Computed values

Crystal  Space group  System  Theory  Remark  Result
a-ZrO2 on a-Al2O3  -  O atom (bonded to 3 Al at 1.73 to 1.87 Å; 2.7 Å from the defect's centre; 5.7 Å into the amorphous Al2O3 from the interface) at an O vacancy (charge 0; 4.2 Å into the amorphous Al2O3 from the interface) in a stack  HSE06 ΔSCF  atoms' shifts narrowly missed their lab check; one small model of the interface  O 1s CLS vs. the same atom with the defect absent -0.40 eV
a-InGaZnO4 model prepared by cooling at 3 K/ps  -  O atom (bonded to 1 In and 2 Zn; 3.75 Å from the defect) at interstitial H (charge +1; as a hydroxyl; nearest metals Ga at 2.5 Å, In at 2.7 Å, Ga at 2.9 Å, In at 3.1 Å and Zn at 3.1 Å)  LAK on r2SCAN geometries  such values missed their lab check; a learned potential made the glass  nuclear quadrupole coupling constant C_Q of ¹⁷O 3.99 MHz
solid Mg(C8H20N2)(hfac)2 (C8H20N2 has SMILES CCN(CC)CCN(C)C)  -  molecular crystal, space group P21/c, 4 formula units per primitive cell, an ordered model of a disordered crystal  PBE0-D4//rev-vdW-DF2  the same calculation in rev-vdW-DF2 missed its lab check on differences between like compounds  ΔH_sub(298 K) 94.0 kJ mol⁻¹
InAl7N8  Cm  Sr on Al's site, an ordered alloy, on the 2a site with 4 N neighbours at a mean 1.91 Å  r²SCAN  this charge state isn't settled  Bader charge on Sr for defect charge state q = +1 1.45 e
HfSiO4  I41/amd  P on Si's site next to Y on Hf's site, charge +1, spin 1/2, about Cs symmetry, nucleus: Hf with 8 O at 2.05 to 2.27 Å, 2.25 Å from the atom with the most spin  PBEsol on HSE06 geometries  the isotropic part lacks core polarization  A_iso(¹⁷⁷Hf) -6.28 MHz; dipolar ¹⁷⁷Hf hyperfine coupling constant T (A∥ = a_iso + 2T) -0.23 MHz
antipolar Pbca phase of Hf0.5Zr0.5O2 with Sr substituted on 3.12% of the cation sites and 1.56% of the O sites vacant for charge compensation  -  clamped to the polar phase's (001) plane at 0% biaxial strain, in its own lowest orientation, one quasi-random Zr16Hf15SrO63 cell  r2SCAN+rVV10  not checked against measurements  shortest lattice parameter of the pseudocubic cell 5.046 Å; median of the three pseudocubic lattice parameters 5.083 Å; longest pseudocubic lattice parameter 5.262 Å
bixbyite In2O3  -  O-Zr pair (O_i–Zr_In), charge 0, spin 1/2, on the In site with 6 O at a mean 2.19 Å, about C1 symmetry, nucleus: O with 3 In at 2.11 to 2.23 Å and 1 Zr at 2.18 Å, 2.49 Å from the atom with the most spin  r2SCAN on HSE06 geometries  this charge is never the stable one; in a test radical the isotropic part was over 25% off the all-electron value  ¹⁷O Fermi contact term -8.34 MHz; A_dip(¹⁷O) (A∥ = A_iso + 2A_dip) -5.14 MHz
hydroxylated m-ZrO2(-111) at a bridging OH coverage of 4.5 nm⁻²  -  C atom (bonded to 3 H and N; C-N 1.45 Å) of intact adsorbed Zr(NMe2)4, coverage 0.75 per nm²  HSE06 ΔSCF on r2SCAN+rVV10 geometries  not checked against measurements; a bond of the surface opens  C 1s CLS relative to gas-phase Zr(NMe2)4 reference (C bonded to 3 H and N, mean over 8 atoms) -0.36 eV
HfO4Zr  Pc  W-Al pair (W_Hf–Al_Zr), polar orthorhombic phase, Hf and Zr in alternate (001) planes, charge 0, spin 1/2, about C1 symmetry, nucleus: W with 7 O at 1.91 to 2.25 Å, part of the defect and with the most spin  HSE06  transition-metal guests' couplings missed their lab check; the orbital term is left out, and may be large; the isotropic part lacks core polarization; in a test radical the isotropic part was over 25% off the all-electron value  ¹⁸³W anisotropic HFCC (A∥ − A_iso)/2 -34.7 MHz
binding of C2O4²⁻ to [Ti(H2O)6]³⁺ in water to give [Ti(C2O4)(H2O)4]⁺ and 2 H2O  -  ligand, in any protonation state: oxalate  PBE0-D3(BJ)/SMD//B3LYP-D4 with 12 explicit outer waters  the same calculation in ωB97M-V/SMD missed its lab check; the method's mean absolute error on like measurements is 3.3 log units  log10 of the association constant at 25 °C 10.4
Si vacancy close to the interface of a Si0.5Ge0.5 epilayer pseudomorphically strained to Si(001)  -  3.4 Å into the Si from interface 1  TASK  one site in one model; the defect moves or rebonds away from this site; the same calculation in HSE06 missed its lab check  0/-1 CTL relative to the Si0.5Ge0.5 VBM 0.09 eV; -1/-2 CTL relative to the Si0.5Ge0.5 VBM 0.19 eV
bare Cr2O3(01-12) surface  -  reaction Cr(CH3COO)2* + CH3COOH(g) → Cr(CH3COO)3* + H* (on O) at a top Cr atom (originally bonded to 5 O), 1.32 nm² cell  ωB97M-V//r2SCAN+rVV10  not checked against measurements; a state may be metastable; the last uptake includes an O atom's return to its site  ΔE_uptake of the ligand -2.63 eV
otherwise H-covered Si(110)  -  loss peak (mostly the Si-H stretch of SiH bonded to Ge and two Si) in the infrared difference spectrum (after less before, reacting groups only, field normal to the surface, 20 cm-1 line width) of the step Si2H6(g) → Si2H5* + H* (at two bonded surface atoms (bare Si and bare Ge)), 1.3 nm² cell  r2SCAN+rVV10  the product may have lower forms  ν̃_harm 2129 1/cm
m-HfO2  -  Li-N pair (Li_i–N_O), charge -1, spin 1/2, on the O site with 4 Hf at a mean 2.20 Å, about C1 symmetry, nucleus: N with 1 Li at 2.04 Å and 4 Hf at 2.13 to 2.23 Å, part of the defect, 3.95 Å from the atom with the most spin  PBEsol on HSE06 geometries  this charge is never the stable one  isotropic hyperfine parameter A_iso of ¹⁴N -0.76 MHz; dipolar hyperfine coupling T of ¹⁴N (A∥ = A_iso + 2T) 0.09 MHz; ¹⁴N quadrupole coupling constant e²qQ/h 0.56 MHz; spin-up minus spin-down electron count in the atom's Voronoi cell 0.003 electrons
calcium-doped InP (F-43m) with a dopant concentration of 6.1×10²⁰ atoms/cm³ (3.12% of the indium replaced)  -  periodic array of neutral dopants, at the undoped r2SCAN+rVV10 lattice, no spin-orbit coupling  LAK on r2SCAN geometries  not checked against measurements  number of free holes per dopant atom 1
the third transition state in the aqueous cleavage of the Ge-Ge bond of Ge(OGeH3)3-GeH3 (a cluster model of germanium under its native oxide) by F⁻  -  3 further explicit waters, etchant at 1 mol/L, associative path; at this point: Ge-O forms  B3LYP-D4/C-PCM  the vibrations don't confirm a saddle  Ge(central)–Ge(leaving) bond length 5.397 Å; imag. freq. (abs. value) 28 1/cm; Ge···O distance for the bond being formed 3.291 Å; attack angle relative to the bond to the leaving group 38 degrees
α-quartz GeO2  P3121  interstitial Sn diffusion, path: the lowest for long-range travel along one line, charge +2  r²SCAN  not checked against measurements  lowest principal value of the migration dipole tensor, P_saddle − ⟨P_ground⟩ with the ground state averaged over its orientations (positive when it dilates the lattice) -6.8 eV; middle eigenvalue of ΔP = P_saddle − ⟨P_ground state⟩, with ⟨ ⟩ the average over orientations (positive for lattice expansion) 0.4 eV; ΔP_max, largest principal elastic dipole of the transition state after subtracting the orientation-averaged ground-state dipole (positive for dilatation of the crystal) 5.5 eV
CH3O on ethylbenzene-modified Mo(321) (1.2 ethylbenzene molecules nm⁻²)  -  1.67 nm² cell, PhEt: ethylbenzene  RPBE//rev-vdW-DF2  the same calculation in rev-vdW-DF2 missed its lab check on clean surfaces; the clean surface's cell may differ in width  E_ads − E_ads(clean surface), positive if weaker 0.10 eV
cubic O3Sc2  Ia-3  H in an interstitial position (H_i), net spin 1 μB at charge 0 and 0 μB at charge -1  HSE06 + one-dimensional multiphonon theory  one charge is never the lowest (negative U); such values missed their lab check badly, and real capture can be far faster  direct NMP electron capture cross section, 300 K, charge state 0 6.1e-23 cm²; direct NMP electron capture cross section, 150 K, charge state 0 9.3e-24 cm²; direct NMP electron capture cross section, 450 K, charge state 0 4.9e-22 cm²; nonradiative electron capture coefficient at 300 K, direct multiphonon emission, for a center initially in charge state 0 7e-16 cm³/s; thermal activation energy of σn near 300 K, electron capture at q = 0 0.11 eV
Q³ α-cristobalite SiO2(101) surface (4.9 SiOH nm⁻²)  -  band of the Si-O stretch of OH bonded to Si (mixed with the bend of OH bonded to Si; motion of the slab's own bonds; 8 modes per cell) at the reacting site before the step O-H* + HfCl4 → O-HfCl3* + HCl, 1.6 nm² cell  rev-vdW-DF2  -  average length of the bonds undergoing the stretching vibration 1.644 Å
the gas-phase abstraction Ni(tmeda)Cl2 + Cl → Ni(CH3N(CH3)CH2CHN(CH3)CH3)Cl2 + HCl  -  tmeda: tetramethylethylenediamine  ωB97M-V//ωB97X-D3(BJ)  spin-contaminated  transmission coefficient κ (Eckart tunneling, highest TS, 100 °C) 1; transmission coefficient κ (Eckart tunneling, highest TS, 200 °C) 1; transmission coefficient κ (Eckart tunneling, highest TS, 300 °C) 1; transmission coefficient κ (Eckart tunneling, highest TS, 400 °C) 1
a-In–Ga–Zn–O with cation ratio In:Ga:Zn = 1:2:1  -  O atom (neighbours Ga at 1.87 Å (which has 4 O), Zn at 2.08 Å (4 O), In at 2.18 Å (6 O), In at 2.40 Å (6 O); 2.6 Å from the defect) at an O vacancy (charge +2; the missing O was bonded to 1 In and 2 Ga; nearest metals In at 2.4 Å, Ga at 2.4 Å, Zn at 2.7 Å, Zn at 2.8 Å and Zn at 3.0 Å)  LAK with a full core hole on r2SCAN geometries  such values missed their lab check; a learned potential made the glass  ΔE_onset (O K-edge XAS, relative to the same atom without the defect) -0.26 eV; E_centroid(with defect) − E_centroid(without defect) for the same atom's O K-edge absorption -0.32 eV
Al(CH3CH(CH2)CH3)Cl* → AlCl* + CH3CH(CH2)CH3* on the Al-terminated NiAl(100) surface  -  -  rev-vdW-DF2  this method missed its lab check; the saddle has no imaginary mode on a rigid slab; the barrier may be too low, as DFT didn't follow the whole path  transition-state energy relative to the adsorbed reactant 0.30 eV
N vacancy decorated with 2 H atoms in the interfacial region of Si3N4 on the polar faces of GaN  -  1.4 Å into the amorphous Si3N4 from interface 2, the N face, (000-1), of GaN against Si3N4  r²SCAN  one site in one model; the passivant doesn't stay bonded at the defect; not checked against measurements  binding energy (positive if bound) relative to 2 separate atoms of interstitial H 1.8 Å into the amorphous Si3N4 (Fermi level at the VBM of GaN) -2.14 eV